Calculated properties

1. Zr8ZnN4 (P-1, triclinic), neutral N vacancy defect, 26-atom host supercell: BLYP near-Fermi-level density of states (DOS, window half-width ≈ 0.4 eV) 0.712 states/eV per atom
2. LaScP (I4/mmm, tetragonal), Y on the Sc site, 1/10 substitution: r2SCAN+SOC near-Fermi-level density of states (DOS, window half-width ≈ 0.4 eV) 1.110 states/eV per atom
3. Ba3NbSn2O9 (P-3m1, trigonal): WC near-Fermi-level density of states (DOS, window half-width ≈ 0.4 eV) 0.160 states/eV per atom
4. IrRh3 (Pmmm): r²SCAN near-Fermi-level density of states (DOS, window half-width ≈ 0.4 eV) 1.190 states/eV per atom
5. TlInTe (Cmc2_1, orthorhombic): LDA near-Fermi-level density of states (DOS, window half-width ≈ 0.4 eV) 0.247 states/eV per atom
6. ordered Zr0.2Ti0.8Se2 (P-3m1, trigonal), neutral Ti vacancy defect (site 2 of 2), 45-atom host supercell: rVV10 near-Fermi-level density of states (DOS, window half-width ≈ 0.4 eV) 0.461 states/eV per atom
7. Hf6Zr2N (Fm-3m, cubic), neutral Zr vacancy defect, 36-atom host supercell: rev-vdW-DF2 near-Fermi-level density of states (DOS, window half-width ≈ 0.4 eV) 1.056 states/eV per atom
8. PtSeTe (P3m1, trigonal): r2SCAN+D3(BJ) near-Fermi-level density of states (DOS, window half-width ≈ 0.4 eV) 0.328 states/eV per atom
9. TaRh (P2_1/m, monoclinic), Nb on the Ta site, 1/16 substitution: r²SCAN near-Fermi-level density of states (DOS, window half-width ≈ 0.4 eV) 0.668 states/eV per atom
10. V2Pd (Fd-3m, cubic), Cd on the Pd site, 1/8 substitution: HISS near-Fermi-level density of states (DOS, window half-width ≈ 0.4 eV) 0.559 states/eV per atom
11. Ba6PN2 (P-1, triclinic): MS-PBEl near-Fermi-level density of states (DOS, window half-width ≈ 0.4 eV) 0.507 states/eV per atom
12. A15-type V3Ge, Mo on the vanadium site, 16.7% Mo doping: HSE06 near-Fermi-level density of states (DOS, window half-width ≈ 0.4 eV) 0.717 states/eV per atom
13. Hf2TaSe3Te3 (Cm, monoclinic), neutral Ta-on-Hf antisite (next to 2 Se and 4 Te), 27-atom host supercell: r²SCAN near-Fermi-level density of states (DOS, window half-width ≈ 0.4 eV) 0.372 states/eV per atom
14. Ca4Ag3Ge (R-3m), neutral B interstitial, 32-atom cell: GGA-PBEsol near-Fermi-level density of states (DOS, window half-width ≈ 0.4 eV) 0.464 states/eV per atom
15. Sc4ZrRh5 (P4/mmm, tetragonal), Hf on the Zr site, 1/4 substitution: GGA-PBEsol near-Fermi-level density of states (DOS, window half-width ≈ 0.4 eV) 0.567 states/eV per atom
16. K3Ag2F7 (Ccce), Zn substituting for Ag, 1 in 4: HSE06 near-Fermi-level density of states (DOS, window half-width ≈ 0.4 eV) 0.162 states/eV per atom
17. Ti3Pd5 (P4/mmm, tetragonal), Pb on the Ti site (next to 10 Pd and 4 Ti), 1/12 substitution: GGA-PBEsol near-Fermi-level density of states (DOS, window half-width ≈ 0.4 eV) 0.791 states/eV per atom
18. Zr6CoSn2 (P-62m), neutral Zr vacancy (14-fold site), 27-atom cell: r²SCAN near-Fermi-level density of states (DOS, window half-width ≈ 0.4 eV) 0.956 states/eV per atom
19. LaMnNP (P4/nmm, tetragonal), neutral La vacancy defect, 32-atom host supercell: GGA-PBEsol near-Fermi-level density of states (DOS, window half-width ≈ 0.4 eV) 0.407 states/eV per atom, near-EF spin polarization 2.68 %, net μ_spin per cell 11.69 Bohr magnetons, maximum local spin moment 1.499 Bohr magnetons
20. full-Heusler Co2MnGa, Hf on the Mn site, 12.5% Hf doping: LDA near-Fermi-level density of states (DOS, window half-width ≈ 0.4 eV) 0.707 states/eV per atom, near-EF spin polarization 54.10 %, net μ_spin per cell 29.45 Bohr magnetons, maximum local spin moment 2.674 Bohr magnetons
21. Y2BiO2 (I4/mmm, tetragonal): r²SCAN near-Fermi-level density of states (DOS, window half-width ≈ 0.4 eV) 0.119 states/eV per atom
22. double perovskite Ba2YMoO6, W on the Mo site, 1/4 substitution: HISS near-Fermi-level density of states (DOS, window half-width ≈ 0.4 eV) 0.340 states/eV per atom
23. BaZnSn (P63/mmc): r²SCAN near-Fermi-level density of states (DOS, window half-width ≈ 0.4 eV) 0.272 states/eV per atom
24. Au7AgSn2Sb2 (C2/m, monoclinic), Al on the Sn site, 1/8 substitution: r²SCAN near-Fermi-level density of states (DOS, window half-width ≈ 0.4 eV) 0.350 states/eV per atom
25. Sr2IrPt3Ge4 (C222, orthorhombic): HSE06 near-Fermi-level density of states (DOS, window half-width ≈ 0.4 eV) 0.321 states/eV per atom
26. Ag3SnSe3 (R-3, rhombohedral), Ge on the Sn site, 1/4 substitution: r2SCAN+SOC (remark: doubtful: the cells may differ in a second way, such as a distortion that only some of them made, so their differences needn't come from the stated change) near-Fermi-level density of states (DOS, window half-width ≈ 0.4 eV) 0.218 states/eV per atom
27. HfZr3Pd2 (P4mm): GGA-PBEsol near-Fermi-level density of states (DOS, window half-width ≈ 0.4 eV) 0.694 states/eV per atom, modulus of rigidity (Hill average) 54.97 GPa, aggregate Young's modulus Y (VRH) 145.7 GPa, C11 221.4 GPa, C12 95.33 GPa, C13 114.9 GPa
28. Sc2Rh5B2Si (P4/mbm), N substituting for B, 1 in 8: r2SCAN+SOC near-Fermi-level density of states (DOS, window half-width ≈ 0.4 eV) 0.304 states/eV per atom
29. W2Mo2Ir3Pt (Pmm2, orthorhombic), neutral Pt-on-Mo antisite, 32-atom host supercell: r²SCAN near-Fermi-level density of states (DOS, window half-width ≈ 0.4 eV) 0.547 states/eV per atom
30. MnFe6CoB4 (Cmm2, orthorhombic): HSE06 near-Fermi-level density of states (DOS, window half-width ≈ 0.4 eV) 0.278 states/eV per atom, near-EF spin polarization -20.97 %, maximum local spin moment 3.225 Bohr magnetons
31. TiCo2Ni3Al4 (P4mm, tetragonal): r2SCAN+rVV10+SOC near-Fermi-level density of states (DOS, window half-width ≈ 0.4 eV) 0.634 states/eV per atom
32. SrNi2Ge (P6_3/mmc, hexagonal), neutral Ni vacancy defect, 32-atom host supercell: BEEF-vdW near-Fermi-level density of states (DOS, window half-width ≈ 0.4 eV) 0.617 states/eV per atom